Calculations on CsKAg2O4 (space group No. 5) (-2% isotropic strain within the (001) plane) with DFT (r2SCAN) yield an energy relative to the unstrained cell of 2.369 meV/atom and a mean in-plane stress, positive in tension of -0.877 GPa.